Compound; Symmetry; Theory; Remark; Result
Al2PAs; P-4m2; PBE; -; "G_Hill 44.44 GPa; E_VRH 111.1 GPa; elastic modulus C11 141.7 GPa; elastic modulus C12 27.17 GPa; elastic modulus C13 53.60 GPa"
WTaCB; P-6m2; PET-OMAD-S (machine-learned potential); -; "G_Hill 81.04 GPa; E_VRH 218.7 GPa; isotropic Poisson ratio (VRH) 0.349"
Ni2PtMn; Cmmm; PET-OMat-S (machine-learned potential); not the ground state; "G_Hill 83.72 GPa; E_VRH 218.4 GPa; isotropic Poisson ratio (VRH) 0.304; isotropic aggregate V_P 4.991 km s⁻¹; v_t (polycrystal) 2.647 km s⁻¹; Θ_D (elastic) 376.9 K"
Cu5Mo; Cm; PET-OMat-S (machine-learned potential); -; "G_Hill 44.28 GPa; E_VRH 121.1 GPa; isotropic Poisson ratio (VRH) 0.367; isotropic aggregate V_P 4.829 km s⁻¹; v_t (polycrystal) 2.210 km s⁻¹; Θ_D (elastic) 318.4 K"
Al3PAs2; P3m1; PET-OMAD-S (machine-learned potential); -; "G_Hill 37.80 GPa; E_VRH 96.55 GPa; elastic modulus C11 130.6 GPa; elastic modulus C12 47.46 GPa; elastic modulus C13 38.64 GPa; elastic modulus C33 138.9 GPa"
HfFe2BaO6; R3; MACE-MPA-0 (machine-learned potential); -; "G_Hill 48.71 GPa; E_VRH 130.1 GPa; elastic modulus C11 248.9 GPa; elastic modulus C12 111.4 GPa; elastic modulus C13 79.45 GPa; elastic modulus C33 175.8 GPa"
Hg4SSe2Te; Cm; Stillinger-Weber (force field); -; "G_Hill 18.08 GPa; E_VRH 48.60 GPa; isotropic Poisson ratio (VRH) 0.344; isotropic aggregate V_P 3.060 km s⁻¹; v_t (polycrystal) 1.492 km s⁻¹; Θ_D (elastic) 163.1 K"
NbAs; I41md; r2SCAN; -; "G_Hill 94.80 GPa; E_VRH 240.2 GPa; elastic modulus C11 288.8 GPa; elastic modulus C12 142.5 GPa; elastic modulus C13 114.9 GPa; elastic modulus C33 235.6 GPa"